Calculated properties

Crystal	Space group	Case	Functional	Remark	Result
(0001)-oriented α-Al2O3 with its surface hydroxylated to 15.3 bridging OH per nm²	-	Sn atom (in F3Sn; bonded to 3 F, and to 2 O of the surface) of reacted SnF4 (split into F3HOSn (with OH from the slab, on O) and F (on Al)), surface coverage 0.73 nm⁻²	PBEsol ΔSCF on r²SCAN+rVV10 geometries	its lab check passed, but had no case like this; its calibration, in a metal, may not carry over; other products may be lower; less sure, as electrons probably drifted into a level that the hole pulls down	core-level Sn 3d5/2 binding energy (from the vacuum level of the adsorbate-free surface, calibrated to one measured line) 491.88 eV
rock salt AlN with Ca on 33.3% of the cation sites and Ta on 16.7% of the cation sites	-	stress-free, one quasi-random Al24Ca16Ta8N48 cell	r²SCAN+rVV10	-	mean Bader charge of Al 2.48 e; mean Bader charge of Ta 2.56 e; mean Bader charge of Ca 1.43 e; mean Bader charge of N -2.14 e
Si(100)-(2×1) surface with every surface dimer terminated by one Cl per atom	-	etch step (*Ge)2(*GeCl)SiCl + HCl(g) → (*Ge)2SiCl2 + *GeHCl (HCl breaking the Si-Ge dimer bond; Ge in place of three of the site's Si neighbours), 1.18 nm² supercell	transition-state theory on r²SCAN+rVV10	this method missed its lab check on barriers	log10 of the rate of crossing the barrier in s⁻¹ (from the gas at 1 Torr, per free site, 25 °C) -23.0; log10 of the rate of crossing the barrier in s⁻¹ (from the gas at 1 Torr, per free site, 250 °C) -12.0; log10 of the rate of crossing the barrier in s⁻¹ (from the gas at 1 Torr, per free site, 600 °C) -6.1; log10 of the rate constant of crossing the barrier in s⁻¹ (from the adsorbed state, 25 °C) -16.6; log10 of the rate constant of crossing the barrier in s⁻¹ (from the adsorbed state, 250 °C) -4.7
rock-salt MgO	-	(001) film at 0% biaxial strain, space group Fm-3m, pseudocubic axes a ≤ b	PBEsol on r²SCAN+rVV10 geometries	this method missed its lab check	optical permittivity along a 3.15; optical permittivity along b 3.15; optical permittivity along c 3.15
reaction NbO(g) → Nb(g) + O(g)	-	-	ωB97M-V//ωB97X-D3(BJ)	not checked against measurements; unsure, as CCSD(T) disagrees	bond dissociation energy at 0 K 7.38 eV
Ru2 Si1	Pnma, No. 62	antisite Si on the Ru sublattice, 4c ruthenium site, first neighbor a silicon atom 2.44 Å away	PBEsol + defect scattering theory	not checked against measurements	residual resistivity in the dilute limit (averaged over directions) 57.1 μΩ cm per at.%
a-SiCN:H with 39 at.% H (modeled as Si36N22C28H54)	-	reaction Si-N + H2 → Si-H + H-N of one molecule with one Si-N bond, Si bonded to 2 N and 2 C is attacked and N bonded to 1 H and 2 Si leaves, its remaining bonds at 108° and 115° to the one 1.75 Å bond chosen for a low TS	rev-vdW-DF2 on r²SCAN+rVV10 geometries	barely checked against measurements; the glass is a bond-switching model; probably about 0.2 eV too low, to judge by coupled cluster on molecules; the highest of 2 saddles; the attacked bond doesn't fully break	transition-state energy (relative to the free gas and the empty glass) 1.54 eV; activation barrier (from the molecule's lowest state beside the bond) 1.66 eV
isolated B⁰–Mo⁰ atom pair	-	ΔE = E_pair − ΣE_atom, lowest electronic state identified	scalar-relativistic r²SCAN	not checked against measurements	interaction energy (0.9 Å apart) 56.80 eV; interaction energy (1 Å apart) 32.99 eV; interaction energy (1.1 Å apart) 18.90 eV; interaction energy (1.2 Å apart) 10.47 eV; interaction energy (1.3 Å apart) 5.153 eV; interaction energy (1.4 Å apart) 1.817 eV
SiCl4 on H-terminated Ge(110), all top-layer Ge dangling bonds capped by H	-	undissociated, 0.74 molecules/nm²	RPBE-D3//r²SCAN+rVV10	not checked against measurements	adsorption energy (negative if bound) -0.31 eV
bare Rh(111)	-	N atom (in C6H18N3Si; bonded to 2 C and Si, and to Rh of the surface; one of 2 alike) of reacted SiH(NMe2)3 (split into C6H18N3Si (on Rh) and H (on Rh)), coverage 1.01 per nm²	r²SCAN+rVV10	other products may be lower	shortest bond length N-C 1.47 Å; longest bond length N-C 1.48 Å; bond length N-Si 1.83 Å; bond length N-Rh (to the surface) 2.17 Å; height above the adsorbate-free surface's top heavy atom 2.3 Å
monoclinic HfO2	P21/c	N on O's site next to Si on Hf's site, charge 0, spin 1/2, on the O site with 4 Hf at a mean 2.20 Å, about C1 symmetry, nucleus: O with 3 Hf at 2.03 to 2.11 Å, 2.62 Å from the atom with the most spin	HSE	this charge is never the stable one	isotropic ¹⁷O hyperfine coupling a -3.18 MHz; axial ¹⁷O hyperfine coupling b (A∥ = a + 2b) -1.94 MHz; quadrupole coupling eQVzz/h of ¹⁷O -1.16 MHz; field-gradient asymmetry η 0.71; net spin on the atom (in its Voronoi cell) 0.009 electrons; net p spin on the atom (in its PAW sphere) 0.008 electrons
reaction 3 Ir(acac)(CO)2(g) + SiHCl3(g) + H2(g) → Ir3Si(s) + 3 CH3C(O)CHCCH2(g) + 3/2 CO2(g) + 9/2 CO(g) + 3 HCl(g) + 3/2 H2O(g)	-	acac: acetylacetonate	optB88-vdW//rev-vdW-DF2	this method missed its lab check, putting depositions too far uphill	electronic reaction energy 9.20 eV; reaction free energy with each gas at 1 bar (200 °C) 2.21 eV; reaction free energy with each gas at 1 bar (300 °C) 0.89 eV; reaction free energy with each gas at 1 bar (400 °C) -0.43 eV
amorphous InGaZnO4 quenched at 3 K/ps	-	O atom (neighbours Ga at 1.82 Å (which has 4 O), Ga at 1.85 Å (3 O), Zn at 2.03 Å (5 O); 3.08 Å from the defect) at an O vacancy (charge +1; the missing O was bonded to 1 In, 1 Ga and 1 Zn; nearest metals Ga at 1.9 Å, In at 2.1 Å, Zn at 2.2 Å, Ga at 3.6 Å and Ga at 3.7 Å)	HSE06 on r²SCAN geometries	not checked against measurements; a learned potential made the glass; this form is never the stable one in HSE06	isotropic ¹⁷O hyperfine coupling -48.5 MHz; principal ¹⁷O hyperfine value (smallest in size) -38.4 MHz; principal ¹⁷O hyperfine value (middle in size) -39.2 MHz; principal ¹⁷O hyperfine value (largest in size) -67.8 MHz
4H-SiC (P63mc) with N on 2.78% of the C sites (1.3×10²¹ cm⁻³)	-	periodic array of neutral dopants, site beside 4 Si (hexagonal), at the undoped r2SCAN lattice, site symmetry 3m, no spin-orbit coupling	TASK on r²SCAN geometries	not checked against measurements	calculated band gap of the undoped host 2.955 eV
low quartz (silica)	-	complex formed by a Ge dopant on a Si site and a native O interstitial, charge +2, spin 1, about C1 symmetry, nucleus: O with 1 O at 1.22 Å, part of the defect and with the most spin	r²SCAN on HSE06 geometries	in a test radical the isotropic part was over 25% off the all-electron value	isotropic ¹⁷O hyperfine coupling a -60.1 MHz; axial ¹⁷O hyperfine coupling b (A∥ = a + 2b) 54.4 MHz
dissociation of adsorbed CHC into C2* and H* on Si-terminated Mo3Si(110)	-	-	harmonic transition-state theory on rev-vdW-DF2	this method missed its lab check on barriers	log10 of the forward rate constant in s⁻¹ (200 °C) 4.4; log10 of the forward rate constant in s⁻¹ (300 °C) 6.0; log10 of the forward rate constant in s⁻¹ (400 °C) 7.1; log10 of the backward rate constant in s⁻¹ (300 °C, per site at unit coverages) 9.5
the reaction SiClF3* → SiF3* + Cl* on Si-terminated NiSi2(111)	-	-	optB88-vdW//rev-vdW-DF2	not checked against measurements	reaction energy (each species adsorbed separately) -0.82 eV
SiH3(NMe2) adsorbed on TiN(111), with a full layer of O in the places of the next N, and H on one O in three	-	undissociated, 1.08 molecules/nm²	vdW-DF2	not checked against measurements; an idealized termination	adsorption energy (negative if bound) -0.81 eV
gas-phase reaction BiF3 + H2O → BiF2(OH) + HF	-	-	transition-state theory on PBE0-D3(BJ)	not checked against measurements; the saddle lies below the separated products; the barrier from the reactants' complex may be much higher	log10 of the rate per molecule in s⁻¹ under 100 Pa of the co-reactant (200 °C) 2.4; log10 of the rate per molecule in s⁻¹ under 100 Pa of the co-reactant (300 °C) 2.4; log10 of the rate per molecule in s⁻¹ under 100 Pa of the co-reactant (400 °C) 2.5
borophosphosilicate glass with three B and two P to 14 Si (modelled as Si28B6P4O75)	-	reaction B-O + HCl → B-Cl + H-O of one molecule with one B-O bond, at one 1.36 Å bond picked as typical, with the attacked B bonded to 3 O, and the leaving O to 1 B and 1 Si at an angle of 137° to the bond	r²SCAN on r²SCAN+rVV10 geometries	barely checked against measurements; the glass is a bond-switching model; probably about 0.2 eV too low, to judge by coupled cluster on molecules; the attacked bond doesn't fully break	transition-state energy (relative to the free gas and the empty glass) 1.46 eV; activation barrier (from the molecule's lowest state beside the bond) 1.28 eV
near-interface oxygen vacancy in a-Al2O3/a-InGa3Zn2O8	-	1.9 Å into the amorphous Al2O3 from interface 2, total charge +1, reaction: H in the O vacancy → the vacancy + H on a nearby anion	HSE06 + transition-state theory with a kT/h prefactor	one path at one site in one model; more than one step, with one saddle converged; not checked against measurements	log10 of the zero-point-corrected forward rate per second (at 125 °C) -19.6; log10 of the zero-point-corrected forward rate per second (at 400 °C) -6.1; log10 of the zero-point-corrected reverse rate per second (at 125 °C) 4.7; log10 of the zero-point-corrected reverse rate per second (at 400 °C) 8.3
unimolecular decomposition of As(O)H2(g) to AsH2(g) and O(g)	-	-	PBE0-D3(BJ)//ωB97X-D3(BJ)	not checked against measurements	bond dissociation energy at 0 K 3.31 eV
h-boron nitride	-	Mg dopant on a B site, at the measured lattice, charge -1, atom: N with 2 B at 1.39 Å and 1 Mg at 1.88 Å, 1.7 Å from the defect	r²SCAN ΔSCF	such values missed their lab check	core-level N 1s binding-energy shift (relative to the perfect crystal) -3.33 eV; initial-state part of the N 1s shift (relative to the perfect crystal) -3.27 eV; final-state (screening) part of the N 1s shift (relative to the perfect crystal) -0.06 eV
Cl substituting for Si at the coincidence interface of tetragonal MoSi2(110) with Ti(0001)	-	one solute atom per 0.71 nm², matched at 4:9 surface cells, rotated by 0.1°, Ti strained by 2.8% and 2.5%	r²SCAN	not checked against measurements; an idealized interface, with no sites tried inside the Ti; a lower structure may exist; a lower, rearranged form isn't counted	segregation energy from a substitutional site in bulk MoSi2 (negative if bound) (most stable site) -2.11 eV
W_Hf in free-standing monolayer 1T-HfSe2	-	-	HSE	such sites, shapes and spins missed their lab check	net spin moment (charge +2) 0.0 μB; distance from the W atom to its nearest neighbour, Se (charge +2) 2.37 Å; Bader charge of the W atom (charge +2) 1.61 e; net spin moment (charge +1) 1 μB; net spin moment (charge 0) 2 μB; distance from the W atom to its nearest neighbour, Se (charge 0) 2.58 Å
gas-phase reaction HfCl2(NH2)2 → HfCl2(NH2) + NH2	-	-	PBE0-D3(BJ)	-	Hf-N distance to the leaving ligand in the reactant 1.999 Å; total Wiberg-Mayer bond order to the leaving ligand 1.11; relaxed force constant of the bond that breaks 353 N/m; Bader charge on the leaving ligand in the reactant -0.57 e; electronic dissociation energy to unrelaxed fragments 468 kJ/mol
gas-phase reaction Al(iPr-amd)(C2H5)2 → AlH(iPr-amd)(C2H5) + C2H4	-	iPr-amd: N,N'-diisopropylacetamidinate	CCSD(T)//PBE0-D3(BJ)	the same calculation in ωB97M-V missed its lab check on main-group barriers	activation enthalpy at 298 K (one step) 214.9 kJ/mol
Si dangling bond (backed by two O and one Ge) with P in place of the Si near the interface of SiO2 on Ge(001)	-	1.1 angstroms inside the SiO2 (amorphous) from interface 2	r²SCAN	one site in one model; shallow levels aren't counted	stable charge across the gap of Ge 0.00 e
exchange reaction SiH2Cl2(g) + AlI3(g) → SiH2ClI(g) + AlClI2(g)	-	-	ωB97X-D3(BJ)	-	reaction entropy at 298 K and 1 bar 18.6 J/(mol K); zero-point contribution to the reaction enthalpy -0.6 kJ/mol
wurtzite AlN with 12.5% Ca and 12.5% Si on the cation sublattice	-	zero pressure, one Al36Ca6Si6N48 SQS, single-domain state	GGA-PBEsol	not checked against measurements	elastic constant C11 309 GPa; elastic constant C12 131 GPa; elastic constant C13 106 GPa; elastic constant C33 294 GPa; elastic constant C44 91 GPa
bixbyite indium oxide	Ia-3, No. 206	Nb dopant on an In site, most stable configuration of each charge state	DD-r²SCAN	not checked against measurements	lowest principal value of the elastic dipole (positive if it expands the crystal) (charge +2, Fermi level at the valence band top) -2.4 eV; middle principal value of the elastic dipole (positive if it expands the crystal) (charge +2, Fermi level at the valence band top) -2.4 eV; highest principal value of the elastic dipole (positive if it expands the crystal) (charge +2, Fermi level at the valence band top) -1.5 eV
GaN in the NaCl (B1) structure containing 2.08% lithium and 4.17% zirconium on the metal sites	-	zero stress, one Ga45Zr2LiN48 special quasirandom structure (SQS)	LDA	the same calculation in r2SCAN+rVV10 missed its lab check	energy relative to the wurtzite phase 752.9 meV per formula unit